First-principles data

According to revTPSS, Be4CsAs3 [P4/mmm] has a computed E_gap of 0.51 eV. At the PBEsol+SOC level, InFeLu2 [P4/mmm] (lattice parameters set to Sc2FeIn values) shows a computed E_gap of 0.00 eV. According to rev-vdW-DF2, Mo2WTaS8 [Cm] ((100) in-plane biaxial strain of -3.6%, no out-of-plane cell relaxation) has a computed E_gap of 0.00 eV. According to PBEsol+DMFT, NiZrGeAs [P4/nmm] (at 8 GPa) has a computed E_gap of 0.00 eV. At the r2SCAN+D3(BJ) level, SnS2 [R-3m] (at p = 1 GPa) shows a computed E_gap of 1.60 eV. Experiment gives SnS2 (P-3m1) a band gap of 2.1 eV (n-type). At the HSE06 level, Ca3CdS4 [Pmmm] shows a computed E_gap of 3.18 eV. At the PBEsol+DMFT level, Ga2MnSbO8 [Cmmm] (at p = 5 GPa) shows a computed E_gap of 0.00 eV. According to r2SCAN, Ag4SiGeS6 [Cm] (at p = 8 GPa) has a computed E_gap of 1.10 eV. At the HSE06 level, Ag3K3SbAs [R3m] (at p = 4.5 GPa) shows a computed E_gap of 1.55 eV. According to r2SCAN, orthorhombic CsPbBr3 [Pnma] (-1% biaxial strain in the (010) plane) has a computed E_gap of 3.21 eV. At the HSE06 level, Al2Ga3N3P2 [Cm] shows a computed E_gap of 1.07 eV. At the HSE06+D3(BJ) level, Bi2Sr3Se6 [R-3m] shows a computed E_gap of 1.27 eV. At the r2SCAN level, NaCl-type HgSe (at p = 3 GPa) shows a computed E_gap of 0.00 eV. Experiment gives HgSe (F-43m) at ambient pressure a band gap of 0.0 eV (zero-gap material). According to HISS, Ni2PtRu6 [P-3m1] (lattice parameters set to Fe6PtNi2 values) (remark: doubtful: it relaxed to a cell whose proportions differ from the given one's by over 8%) has a computed E_gap of 0.00 eV. At the PBEsol level, Ir6VTa [P-6m2] shows a computed E_gap of 0.00 eV. According to rev-vdW-DF2, HfSn4Se10 [P-3m1] has a computed E_gap of 0.35 eV.